PET-MAD-S 1.6+D3(BJ) (machine-learned potential) run on Cd1 Cl3 Li1 (space group C2/m, no. 12) finished: lowest zone-centre optic mode frequency (negative when imaginary) = 27.59 cm-1
PBEsol run on C2 Fe1 Lu1 (space group P4/nmm, no. 129) finished: polycrystalline shear wave velocity = 3.192 km/s, Debye temperature from elastic constants = 483.4 K
PBEsol run on As1 N1 O1 (space group I2_12_12_1, no. 24), at the lattice parameters of PNO finished: average electron effective mass = 0.40 m_e
rev-vdW-DF2 run on 2H-VS2 (space group P6_3/mmc, no. 194), applied [1-100]–[0001] shear of +3.6% finished: avg. NN distance rNN = 2.347 Å, minimum first-shell distance around S = 2.346 Å, longest S–neighbour distance in the first coordination sphere = 2.354 Å
r2SCAN run on Hg2 Mg1 S3 (space group Cm, no. 8), ordered Imm2 structure finished: median photon energy of the optical transitions = 4.997 eV, energy difference ΔE with respect to the Cc ordered configuration = -0.035 meV atom⁻¹
MS-B86bl run on Ca1 Nb2 Se6 (space group C2/m, no. 12) finished: formation energy = -0.8 eV/atom
r2SCAN run on Ga3 Zn1 (space group P4/mmm, no. 123), +1.5% uniaxial deformation along [110] (remark: doubtful) finished: elastic strain energy = 1.142 meV atom⁻¹
r²SCAN+D3(BJ)-ATM+SOC run on Pd3 Pt2 Si4 (space group P3m1, no. 156), pressure: 5 GPa finished: V/N = 15 Å^3/atom
r2SCAN run on BeMg3SeTe3 (space group Amm2) finished: bulk modulus = 45 GPa
LDA run on ZnAl2O4 spinel, applied [001]–[110] shear of +1.5% finished: average electron effective mass = 0.35 m_e
MACE-MPA-0 (machine-learned potential) run on Ag2 Al1 Nb3 Ru6 (space group Immm, no. 71) (remark: without LO-TO splitting) finished: maximum zone-center phonon frequency (no LO-TO splitting) = 314 cm-1
PBEsol run on Ca2 Se3 Y1 (space group P-3m1, no. 164) finished: lowest zone-centre optic mode frequency (negative when imaginary) = 94.40 cm-1
PET-OMAD-S (machine-learned potential) run on InGeP (space group R3m) finished: formation energy = 0.0 eV/atom
r2SCAN run on Al1 Ga1 La1 Pb1 Zn1 (space group P4mm, no. 99) finished: density = 7.373 g/cm3, avg. NN distance rNN = 2.742 Å, a-axis length = 4.463 Å, lattice parameter c = 22.98 Å, average Pb-site bond length (5 nearest neighbors) = 2.858 Å
PBEsol run on O8 S2 Sr1 Zn1 (space group P-3, no. 147) finished: elastic constant C13 = 33.66 GPa, elastic constant C33 = 91.42 GPa, elastic constant C44 = 32.11 GPa, ν (Hill average) = 0.211, longitudinal sound velocity vl (polycrystalline) = 4.656 km/s, polycrystalline shear wave velocity = 2.817 km/s
PBEsol run on Co2 Ir1 (space group Fd-3m, no. 227) finished: bulk modulus = 273 GPa
PBEsol run on Cu1 Ni1 Ru4 Ta2 (space group P4/mmm, no. 123) finished: average DOS within approximately ±0.2 eV of the Fermi level = 0.826 states/eV per atom
GFN1-xTB (tight binding) run on Pt1 Ru7 (space group Fmm2, no. 42) finished: lowest zone-centre optic mode frequency (negative when imaginary) = 55.85 cm-1
MS-PBEl run on Co5 Mo2 Rh1 (space group Amm2, no. 38) (remark: doubtful: it includes the strain energy of another functional's geometry) finished: formation energy = 0.0 eV/atom
OFR2 run on Bi1 O9 Sc1 Sn2 Sr2 (space group Cmmm, no. 65) finished: calculated bandgap energy = 2.2 eV
HSE06 run on In1 La1 S2 (space group R-3m, no. 166), (0001) in-plane biaxial strain of +3%, no out-of-plane cell relaxation finished: calculated bandgap energy = 2.3 eV
optB88-vdW run on Hf1 In2 Mg1 O6 (space group R-3, no. 148), -1% uniaxial deformation along [1-100] finished: calculated minimum direct band gap = 2.786 eV
optB88-vdW run on C2 Mn1 O6 Pb1 (space group R-3m, no. 166) finished: magnetization M = 0.5 Bohr magnetons per atom
BLYP run on 9R-BaGeO3 (space group R-3m) finished: calculated bandgap energy = 0.9 eV